DFT results

compound; theory; remark; result
vacant O site in amorphous In–Sc oxide (In:Sc = 5:1); DD-PBE0; "a learned potential made the glass; not checked against measurements; leaves out sites that trap nothing; at some sites another trap is over 1 eV lower"; "SD of the (+2/0) CTL over sites 0.50 eV; site-to-site standard deviation of the +2/0 thermodynamic transition level, allowing any energy-lowering hop in each charge state 0.35 eV; inter-site standard deviation of the ε(+2/0) transition level, same-site charge states 0.30 eV"
H_i defect in amorphous In-Y oxide, cation ratio In:Y = 5:1; r2SCAN meta-GGA; "a learned potential made the glass; not checked against measurements; the RPA puts such levels lower in energy"; intersite standard deviation of the (+1/-1) level position (hydride centres only in the -1 state) 0.24 eV
interstitial H in amorphous Ga-Sn oxide (Ga:Sn = 1:1); HSE06 hybrid DFT; "a learned potential made the glass; not checked against measurements; the RPA puts such levels lower in energy"; intersite standard deviation of the (+1/-1) level position (hydride centres only in the -1 state) 0.23 eV
interstitial H in amorphous In-Ga-Sn oxide (In:Ga:Sn = 1:1:1); r2SCAN meta-GGA; "a learned potential made the glass; not checked against measurements; the RPA puts such levels lower in energy"; intersite standard deviation of the (+1/-1) level position (hydride centres only in the -1 state) 0.18 eV
F on O's site in amorphous Ga-Zn oxide (Ga:Zn = 1:2); DD-PBE0; "a learned potential made the glass; not checked against measurements; some of its traps are shallow in r2SCAN, and may ionise in a larger cell"; SD of the (+1/-1) CTL over sites 0.28 eV
H_i defect in amorphous In-Sn oxide, cation ratio In:Sn = 1:1; HSE06 hybrid DFT; "a learned potential made the glass; not checked against measurements; the RPA puts such levels lower in energy"; intersite standard deviation of the (+1/-1) level position (hydride centres only in the -1 state) 0.17 eV
interstitial H in amorphous Sn-Zn oxide (Sn:Zn = 1:1); DD-PBE0; "a learned potential made the glass; not checked against measurements"; intersite standard deviation of the (+1/-1) level position (hydride centres only in the -1 state) 0.18 eV
oxygen interstitial (O_i) in a-InGaZnO4 quenched at a rate of 3 K/ps; HSE06 (relaxed in HSE06); "a learned potential made the glass; not checked against measurements, and a related check on crystals missed"; "SD of the (0/-2) CTL over sites 0.20 eV; SD of the (0/-1) CTL over sites 0.28 eV; SD of the (-1/-2) CTL over sites 0.24 eV; site-to-site standard deviation of the charge transition level ε(0/-2) relative to the VBM 0.18 eV; site-to-site standard deviation of the charge transition level ε(-1/-2) relative to the VBM 0.24 eV"
interstitial O in amorphous In-Zn oxide (In:Zn = 1:3); HSE06 (relaxed in HSE06); "a learned potential made the glass; not checked against measurements, and a related check on crystals missed"; "SD of the (0/-2) CTL over sites 0.12 eV; site-to-site standard deviation of the charge transition level ε(0/-2) relative to the VBM 0.14 eV; site-to-site standard deviation of the charge transition level ε(-1/-2) relative to the VBM 0.21 eV"
N on O's site in amorphous Ga-Zn oxide (Ga:Zn = 5:1); HISS; "a learned potential made the glass; not checked against measurements, and a related check on crystals missed"; "SD of the (+1/-1) CTL over sites 0.30 eV; site-to-site standard deviation of the charge transition level ε(+1/-1) relative to the VBM 0.31 eV"
vacant O site in amorphous In–Nb oxide (In:Nb = 5:1); r2SCAN meta-GGA; "a learned potential made the glass; not checked against measurements; the RPA puts such levels lower in energy; single trapped electrons weren't searched, and may be lower in hybrids; some of its traps are shallow in r2SCAN, and may ionise in a larger cell; at some sites another trap is over 1 eV lower"; "SD of the (+2/0) CTL over sites 0.39 eV; site-to-site standard deviation of the +2/0 thermodynamic transition level, allowing any energy-lowering hop in each charge state 0.47 eV"
H_i defect in amorphous In-Sb oxide, cation ratio In:Sb = 5:1; HISS; "a learned potential made the glass; not checked against measurements"; intersite standard deviation of the (+1/-1) level position (hydride centres only in the -1 state) 0.12 eV